crystal & symmetry & case & functional & remark & result \\
\hline
Mg2SiGeP4 & I-4, no. 82 & - & AM05 & without LO-TO splitting & top zone-centre optical mode 472 cm-1 \\
CaSnTe2 & P4/mmm & - & SCAN & doubtful: the gap is so narrow that the bands may be inverted & effective mass of electrons 0.08 m_e \\
CuIrSnS4 & Imma, no. 74 & - & DD-RSH-CAM & - & computed energy band gap 1.68 eV \\
TaCu & P4/nmm, no. 129 & - & RPA@r2SCAN & - & formation enthalpy 0.14 eV atom⁻¹ \\
Cd4SnSe5 & I4/mmm, no. 139 & under uniaxial strain of +1% in the [110] direction & HISS & - & average volume per atom 23.7 A^3/atom \\
LiMgGaO3 & Imm2 & - & r2SCAN+rVV10 & - & effective mass of electrons 0.35 m_e \\
BeZn5O6 & P31m, no. 157 & - & PET-OMat-S (machine-learned potential) & - & G_VRH 52.36 GPa; Hill Young's modulus EH 139.3 GPa; Γ-point frequency of the computational cell's topmost phonon branch 678.5 cm-1; mixing enthalpy with respect to P63mc BeO and P63mc ZnO 28.07 meV/atom; ν_VRH 0.330; vL (polycrystal) 6.250 km/s \\
Pb2Sn2S3Se & R-3m & -4.5% uniaxial strain along [0001] & hybrid DFT (HSE06) & - & computed energy band gap 0.00 eV \\
GaVO4 (gallium vanadate) & Fd-3m, no. 227 & - & hybrid DFT (HSE06) & - & computed min. direct gap 4.930 eV; reciprocal of the direction-averaged inverse hole effective mass 1.785 m_e; G_VRH 51.46 GPa; Hill Young's modulus EH 142.1 GPa; elastic constant C11 306.9 GPa; elastic constant C12 99.82 GPa \\
LaFeF6 & Fm-3m & +0.8% biaxial strain in the (110) plane & hybrid DFT (HSE06) & - & lowest optical phonon frequency at Γ (imaginary shown as negative) 22.83 cm-1 \\
LaTi2PdRh & I4mm, no. 107 & - & DFT-PBEsol & without LO-TO splitting & top zone-centre optical mode 270 cm-1 \\
LaRh2Si2N & I4/mmm & - & DFT (r2SCAN) & - & average volume per atom 15.9 A^3/atom \\
NbIrPb & F-43m & - & hybrid DFT (HSE06) & - & average volume per atom 20.4 A^3/atom \\
SrCoO6Br & P312, no. 149 & [0001] axis strained by +1%, remaining dimensions unchanged & TASK & - & computed energy band gap 1.50 eV \\
Cs2GaCl5 & I4mm, no. 107 & - & DFT (r2SCAN) & doubtful & reciprocal of the direction-averaged inverse hole effective mass 2.935 m_e \\
K2YInO4 & P2/m & - & r2SCANh & - & computed energy band gap 4.06 eV \\